DFT results

[rVV10] Cu₂SnBr₆ (copper tin bromide) (space group R3̄, #148): K0 = 21 GPa
[SevenNet-l3i5+D3(BJ) (machine-learned potential)] AgHg₃BiO₆ (silver mercury bismuth oxide) (space group R3̄c, #167) (remark: doubtful: the cell is unstable against strain in DFT): K0 = 57 GPa